Q: What does r2SCAN+U give for RbMn3O6 (C2/m)?
A: The electron density of states mass is 4.3 m_e, the effective density of conduction states at 300 K is 2.3e+20 per cm³, the distance to the next conduction band of its spin is 0.16 eV, the hole mass is 26 m_e, the hole density of states mass is 24 m_e and the effective density of valence states at 300 K is 3e+21 per cm³.

Task: estimate the HSE06 result for Li2Cr2PaO7 (Cm).
Answer: sizes of the largest moments within atomic spheres (Cr) 2.37 μB

Task: estimate the r²SCAN result for Hf3NbZn8 (R3m).
Answer: states at the Fermi level 0.48 per eV per atom

Task: estimate the r²SCAN result for La3CoAg2 (Cmmm) (remark: metallic, and in good metals electrons carry most of the heat).
Answer: bulk over shear modulus 2.77, longitudinal sound speed 3.18 km/s, transverse sound speed 1.57 km/s, mean sound speed 1.76 km/s, Debye temperature 176 K and minimum lattice thermal conductivity 0.39 W/(m K)

Q: What does r²SCAN give for Sc5Mn2C7 (Cmmm)?
A: The elastic constant (C44) is 129 GPa, the elastic constant (C55) is 47.8 GPa and the elastic constant (C66) is 73.4 GPa.

Q: What does HSE06 give for Bi3ZrNbO9 (P21)?
A: The theoretical band gap is 4.1 eV.

Q: What does r²SCAN give for the 193Ir Mössbauer spectrum of Rh8Ir2Pt (C2/m)?
A: The isomer shift against Ir metal (Ir) is 0.67 mm/s.

Q: What does r²SCAN give for Hf2Nb4Ga3C3 (C2/c)?
A: The volume is 15 Å³ per atom.